First-principles data

Calculations on Be₁₂SiB₆ (Pmm2) with r2SCAN meta-GGA yield a volume of 7.9 Å³ per atom.
With r2SCAN meta-GGA, we obtain for double perovskite Ba₂ScNbO₆ a shear modulus of 101 GPa and a Young's modulus of 250 GPa.
With r2SCAN+U, we obtain for VO (P6₃/mmc) a shear modulus of 107 GPa and a Young's modulus of 269 GPa.
Calculations on the (001) facet of P₂O₅ (P4₁22) with r2SCAN meta-GGA yield an ionization energy of 8.50 eV.